DFT results

- TaGe2 (space group P6222): DFT (r2SCAN) shear modulus 116.5 GPa, Young's modulus 282 GPa
- trigonal CaAs₂O₆ (space group P3̄1m): r2SCAN+rVV10 shear modulus 75 GPa, Young's modulus 190 GPa
- monoclinic CsIn₂SbO₆ (space group C2/m): DFT (r2SCAN) shear modulus 24 GPa, Young's modulus 63 GPa
- TiAg2Au (space group P4/nmm): DFT (r2SCAN) shear modulus 38 GPa, Young's modulus 103 GPa
- CsK(ClO4)2 (space group R-3m): r2SCAN+rVV10 shear modulus 8 GPa, Young's modulus 21 GPa
- PbU2O4Br4 (space group C2/m): r2SCAN+rVV10 shear modulus 14 GPa, Young's modulus 38 GPa
- tetragonal YFe₂Ge₂ (space group I4/mmm): DFT (r2SCAN) shear modulus 58 GPa, Young's modulus 148 GPa
- orthorhombic sodium tetrafluoroaluminate (NaAlF₄) (space group Cmcm): DFT (r2SCAN) shear modulus 45 GPa, Young's modulus 112 GPa
- Ta6SnGe (space group Pm-3), no spin: DFT (r2SCAN) shear modulus 53 GPa, Young's modulus 146 GPa
- cubic ErIr₃B (space group Pm3̄m): DFT (PBE) shear modulus 111.3 GPa, Young's modulus 287 GPa
- quartz-type BAsO4 (space group P3121): DFT (r2SCAN) shear modulus 66 GPa, Young's modulus 158 GPa
- orthorhombic RbCuSb₂Te₄ (space group Cmcm): r2SCAN+rVV10 shear modulus 13.7 GPa, Young's modulus 36.3 GPa
- TiPdBe (space group Pnma): DFT (r2SCAN) shear modulus 63 GPa, Young's modulus 168 GPa
- monoclinic Pt₂ZnP (space group P2₁), nonmagnetic calculation: DFT (r2SCAN) shear modulus 47 GPa, Young's modulus 128 GPa
- rock-salt lithium hydride: DFT (PBE) shear modulus 42.7 GPa, Young's modulus 92 GPa [lab value: shear modulus = 35.9 GPa (polycrystal, 298 K, 6Li isotope, ultrasound), Young's modulus = 78.1 GPa (polycrystal, 298 K, 6Li isotope, ultrasound)]
- BaTa2Se4 (space group Cmm2): DFT (r2SCAN) shear modulus 35 GPa, Young's modulus 89 GPa